DFT results

Formula & System & Functional & Remark & Enthalpy at 298 K relative to the separated reactants [kJ/mol] \\
\hline
pre-reaction complex for the gas-phase abstraction reaction SnCl$_2$ + GeH$_3$ → SnCl + GeH$_3$Cl & doublet state & ωB97M-V//ωB97X-D3(BJ) & not checked against measurements & -75.9 \\
prereaction complex for the ligand exchange Hf(CH$_3$O)$_4$(g) + Zn(C$_2$H$_5$)$_2$(g) → Hf(C$_2$H$_5$)(CH$_3$O)$_3$(g) + Zn(C$_2$H$_5$)(CH$_3$O)(g) & calculated as a singlet & ωB97M-V//ωB97X-D3(BJ) & not checked against measurements & -43.6 \\
reactant complex of the gas-phase protolysis ScCp2Cl + CH3OH → Sc(CH3O)Cp2 + HCl & calculated as a singlet & ωB97M-V//ωB97X-D3(BJ) & not checked against measurements & -80.7 \\
reactant complex of the gas-phase reaction Mo(cyclo[CH2CHCHCHCHCHCH])(CO)2 + Si(NH2)(OSiH3)3 → MoH(NHSi(OSiH3)3)(cyclo[CH2CHCHCHCHCHCH])(CO)2 & singlet; second reactant: a molecular model of an amino group on oxide; surface modeled: silicon oxynitride & ωB97M-V//ωB97X-D3(BJ) & not checked against measurements & -118.8 \\
reactant complex of the gas-phase silylation Cu(P(CH3)3)(acac) + Si2H6 → Cu(P(CH3)3)(SiH3) + SiH3OC(CH3)(CHC(CH3)(O)) & singlet; acac: acetylacetonate & r²SCAN-D4//ωB97X-D3(BJ) & not checked against measurements & -25.7 \\
encounter complex in the gas-phase protolytic reaction of Ta(CH$_3$O)$_2$I$_3$ with CH$_3$OH yielding Ta(CH$_3$O)$_3$I$_2$ and HI & calculated as a singlet & PBE0-D3(BJ)//ωB97X-D3(BJ) & not checked against measurements & -69.5 \\
the reactant complex of the gas-phase protolysis ReCl5 + HN(CH3)2 → Re(N(CH3)2)Cl4 + HCl & triplet & PBE0-D3(BJ)//ωB97X-D3(BJ) (ωB97X-V for some structures) & not checked against measurements; strong spin-orbit coupling is left out & -124.2 \\
reactant-side complex in the gas-phase protolytic ligand exchange VCl$_4$ + CH$_3$CH(CH$_3$)OH → V(CH$_3$CH(CH$_3$)O)Cl$_3$ + HCl & doublet state & PBE0-D3(BJ)//ωB97X-D3(BJ) & not checked against measurements & -50.8 \\
intermediate complex in the ligand exchange TiHBr$_3$ + BH$_3$ → TiH$_2$Br$_2$ + BH$_2$Br in the gas phase & 2S+1 = 1, both reactant-side and product-side bonds present & r²SCAN-D4//ωB97X-D3(BJ) & not checked against measurements & -96.8 \\
the reactant complex of the gas-phase protolysis W(NH2)F5 + NH3 → W(NH2)2F4 + HF & singlet & ωB97M-V//ωB97X-D3(BJ) & not checked against measurements & -61.8 \\
complex of MoF$_5$ with GeH$_3$F produced in the gas-phase abstraction reaction between MoF$_6$ and GeH$_3$ & doublet state & r²SCAN-D4//ωB97X-D3(BJ) & not checked against measurements & -177.2 \\
exit-channel complex of the protolysis PtH$_3$F$_3$(g) + H$_2$(g) → PtH$_4$F$_2$(g) + HF(g) & spin triplet & r²SCAN-D4//ωB97X-D3(BJ) & not checked against measurements; a species has a lower, rearranged form; strong spin-orbit coupling is left out & -111.2 \\